{"formula": "Y2ScInN4", "sg": "Pmm2", "case": "uniaxial [001] strain of -1.2%", "xc": "PBEsol on HSE06 bands + SOC", "electron mobility at 300 K (mean over directions) [cm²/(V s)]": 223.8, "electron mobility at 300 K (along the stress) [cm²/(V s)]": 323.2, "electron mobility at 300 K (across the stress, on average) [cm²/(V s)]": 174.2}
{"formula": "Ba2PtSe", "sg": "P4/mmm", "xc": "PBEsol on HSE06 bands + SOC", "remark": "doubtful", "electron mobility at 300 K (mean over directions) [cm²/(V s)]": 46.04, "electron mobility at 300 K (in the basal plane) [cm²/(V s)]": 66.46, "electron mobility at 300 K (along c) [cm²/(V s)]": 5.204, "hole mobility at 300 K (mean over directions) [cm²/(V s)]": 61.38, "hole mobility at 300 K (in the basal plane) [cm²/(V s)]": 68.81, "hole mobility at 300 K (along c) [cm²/(V s)]": 46.53}
{"formula": "Ba2AuP", "sg": "R-3m", "xc": "PBEsol on HSE06 bands + SOC", "electron mobility at 300 K (mean over directions) [cm²/(V s)]": 133.7, "electron mobility at 300 K (in the basal plane) [cm²/(V s)]": 127.0, "electron mobility at 300 K (along c) [cm²/(V s)]": 147.1}
{"formula": "KNaBaSn", "sg": "F-43m", "xc": "PBEsol on HSE06 bands + SOC", "electron mobility at 300 K (mean over directions) [cm²/(V s)]": 77.83, "hole mobility at 300 K (mean over directions) [cm²/(V s)]": 24.66}